## trigonal MgCdZnSe₃ (space group P3m1, trigonal), (112̄0) surface, 6.2 Å thick film
DFT-HSE06 results
calculated band-gap energy: 2.88 eV

## YPd₂Si₂, (100) surface slab, ca. 8 Å thick, outermost palladium exchanged for platinum
DFT-r2SCAN results
calculated band-gap energy: 0.00 eV